crystal  symmetry  case  theory  remark  result
Os2Al3  I4/mmm  freestanding (001) thin film (t = 0.71 nm), 5 atomic layers, Al termination top and bottom, bulk-truncated d12(Al–Os) = 1.26 Å  r2SCAN meta-GGA  -  density of states at the Fermi level 0.217 states/(eV atom)
clean Al(111) + 10.9 F/nm²  -  recoil ejection of AlF from the surface, outward normal recoil on the AlF moiety as a whole, bridging ligands shared with neighbours included, surface coordination 6 Al-Al/1 F-Al, Al 4.28 Å down from the highest atom, 0.83 nm² surface cell, 0 K, 4.375 eV, one trajectory  r2SCAN molecular dynamics  -  magnetic moment within the AlF's atomic spheres (at 220.71 fs) 0.00 μB; magnetic moment within the AlF's atomic spheres (at 282.82 fs) 0.00 μB; magnetic moment within the AlF's atomic spheres (at 351.47 fs) 0.00 μB; magnetic moment within the AlF's atomic spheres (at 429.93 fs) 0.00 μB
SiC  P63mc  Cr substituting for Si at an a-type threading edge dislocation (TED), 4H, Burgers vector b = 1/3⟨11-20⟩, dislocation line ∥ [0001], (1-100) glide plane, most stable core found, one defect every 10.1 Å along the dislocation  r2SCAN meta-GGA  -  distance from Cr to its nearest atom (at the core, charge -1) 2.08 Å; Löwdin charge of Cr (at the core, charge -1) 1.14 e; Hirshfeld moment of Cr (at the core, charge -1) 2.93 μB; distance of its best site from the core's centre (charge -1) 1.4 Å; excess Voronoi volume of its best site in the clean core (charge -1) 27.3 %
Ti  P63/mmc  (10-11) cleavage, fracture between adjacent planes of atoms initially 1.86 Å apart  r2SCAN meta-GGA  in r2SCAN the structure is unstable, or nearly so, even before it's strained; r2SCAN probably overstates the clean faces' magnetism  largest atomic magnetic moment (at a rigid opening of 0.45 Å) 0.40 μB; largest atomic magnetic moment (at a rigid opening of 0.6 Å) 0.55 μB; largest atomic magnetic moment (at a rigid opening of 0.8 Å) 0.62 μB; largest atomic magnetic moment (at a rigid opening of 1.05 Å) 0.68 μB; largest atomic magnetic moment (at a rigid opening of 1.4 Å) 0.73 μB; largest atomic magnetic moment (at a rigid opening of 1.9 Å) 0.75 μB
sodium- and indium-codoped wurtzite ZnO, with 25% and 25% of cation sites occupied, respectively  -  stress-free, Zn24Na12In12O48 SQS supercell, one configuration  r2SCAN+rVV10  -  effective coordination number of O 3.8; mean bond length of O 2.047 Å
non-crystalline Ga-Zn oxide of metal composition Ga:Zn = 2:1  -  Ga atom (bonded to 4 O; 3.34 Å from the defect) at an O vacancy holding two H (charge 0; as two H on metals; the missing O was bonded to 2 Ga and 2 Zn; nearest metals Zn at 1.7 Å, Ga at 2.0 Å, Ga at 2.2 Å, Zn at 2.4 Å and Zn at 3.5 Å)  r2SCAN meta-GGA  not checked against measurements; a learned potential made the glass; with the core hole its sign may differ  initial-state Ga 1s binding-energy shift (relative to its element's mean in the defect-free film) 0.80 eV; initial-state Ga 1s binding-energy shift (relative to the same atom without the defect) 0.03 eV
cubic BAs  -  As on the B site (AsB), net spin moment: 0 μB for charge +2, 1 μB for charge +1  HSE06 hybrid DFT  such energies were too low in their lab check  vertical emission energy if radiative (electron capture at charge +2) 0.92 eV; vertical photoionization energy (electron release from charge +1) 1.06 eV; vertical emission energy if radiative (hole capture at charge +1) 0.76 eV; vertical photoionization energy (hole release from charge +2) 0.91 eV
non-crystalline Ga-Zn oxide of metal composition Ga:Zn = 5:1  -  Ga atom (bonded to 5 O; 2.77 Å from the defect) at interstitial H (charge -1; as H on metal; nearest metals Ga at 1.6 Å, Ga at 1.7 Å, Ga at 2.8 Å, Ga at 3.0 Å and Ga at 3.1 Å)  LAK on r2SCAN geometries  such values missed their lab check; a learned potential made the glass; usually not the lowest form at this charge  quadrupole coupling C_Q of ⁷¹Ga -10.9 MHz